DFT results

Formula	Space group	Case	Method	Electronic density of states near the Fermi level (within about 0.4 eV) [states/eV per atom]
hexagonal Nb3GaC2	P6_3/mmc, No. 194	on the lattice of W3GaC2	GGA-PBEsol	0.281